DFT results

CaSrTi2O6 (P4mm) by PBE+U (remark: doubtful) -> reciprocal of the direction-averaged inverse hole effective mass 1.422 m0
SnSi5C6 (P3m1), +1.5% uniaxial strain along [11-20] by PBE -> reciprocal of the direction-averaged inverse hole effective mass 0.619 m0
tungsten sulfoselenide (WSeS) (P-6m2), +2.4% biaxial strain in the (0001) plane, other dimensions held by LDA -> reciprocal of the direction-averaged inverse hole effective mass 0.677 m0
Zr2SiN4 (Pm) by PBEsol (remark: doubtful) -> reciprocal of the direction-averaged inverse hole effective mass 1.655 m0
rubidium trisulfide (Rb2S3) (Cmc21), +0.5% biaxial strain in the (100) plane by GLLB-SC (remark: doubtful) -> reciprocal of the direction-averaged inverse hole effective mass 4.641 m0
thortveitite-type indium disilicate, +2.4% uniaxial strain along [100], other dimensions held by PBEsol (remark: doubtful) -> reciprocal of the direction-averaged inverse hole effective mass 2.432 m0
thenardite-type silver(I) sulfate, -3% biaxial strain in the (100) plane by r2SCAN (remark: doubtful) -> reciprocal of the direction-averaged inverse hole effective mass 1.486 m0
Zn2As3I (C2/c) by GLLB-SC -> reciprocal of the direction-averaged inverse hole effective mass 0.491 m0
CuAu-ordered AlInAs2, -1.2% biaxial strain in the (001) plane by PBEsol -> reciprocal of the direction-averaged inverse hole effective mass 0.114 m0, strain energy per atom 2.058 meV atom⁻¹, half-trace of the in-plane stress tensor (compression negative) -1.103 GPa
CdInGaSe4 (I-4), -4.5% biaxial strain in the (110) plane by PBE -> reciprocal of the direction-averaged inverse hole effective mass 0.230 m0, strain energy per atom 25.39 meV atom⁻¹, half-trace of the in-plane stress tensor (compression negative) -3.265 GPa
CaH12O6Br2 (P321), +1% uniaxial strain along [0001] by vdW-DF-cx -> reciprocal of the direction-averaged inverse hole effective mass 1.317 m0
potassium tetrafluorogallate (KGaF4) (I-4m2) by PBE -> reciprocal of the direction-averaged inverse hole effective mass 4.297 m0, polycrystalline shear modulus in the Voigt-Reuss-Hill approximation 7.45 GPa, Young's modulus (Voigt–Reuss–Hill average) 19.65 GPa, single-crystal elastic constant C11 36.09 GPa, single-crystal elastic constant C12 18.89 GPa
Ge5Si11 (Pm), -1% biaxial strain in the (001) plane by GFN1-xTB (tight binding) (remark: doubtful: the gap is so narrow that the bands may be inverted) -> reciprocal of the direction-averaged inverse hole effective mass 0.254 m0
Sn3SiO8 (Cmmm) by r2SCAN -> reciprocal of the direction-averaged inverse hole effective mass 1.545 m0
Ca2ZrTiO6 (P4mm) by PBE (remark: doubtful) -> reciprocal of the direction-averaged inverse hole effective mass 1.527 m0
NaAg2PS4 (P-42c) by PBE -> reciprocal of the direction-averaged inverse hole effective mass 1.167 m0